crystal  case  method  remark  outward normal displacement of O at t = 4.48 fs [Å]  outward normal displacement of O at t = 9.44 fs [Å]  outward normal displacement of O at t = 14.34 fs [Å]  outward normal displacement of O at t = 21.62 fs [Å]  outward normal displacement of O at t = 30.29 fs [Å]  outward normal displacement of O at t = 40.03 fs [Å]
bare amorphous Al2O3  recoil ejection of O from the surface, single recoil event of 12.44 eV, O knocked outward at 0° to the surface normal, starting 0.71 Å below the highest atom, 3 O-Al bonds to the substrate, 1.11 nm² supercell at 0 K  r²SCAN molecular dynamics  a learned potential made the glass  0.54  1.07  1.51  2.02  2.53  3.02